Task: estimate the HSE06 hybrid DFT result for Mg3SiSe4Cl2 (space group No. 62).
Answer: theoretical band gap 3.80 eV